Within DFT (r2SCAN), CaC2 (Immm) is found to have an electrons per atom (filled shells, C 2p) of 3.3 and a band centre from the valence band top (filled shells, C 2p) of -1.69 eV.
Sc₆Ru₅In (Immm) was studied in DFT (r2SCAN), where its interband ε2 (3 eV) equals 14 and its interband ε2 (5 eV) equals 11.
Ruddlesden–Popper SrTb₂Fe₂O₇ was studied in r²SCAN+U, where its formation energy equals -2.94 eV per atom.
švenekite (CaH₄As₂O₈) was studied in hybrid DFT (HSE06), where its calculated band gap equals 6.09 eV.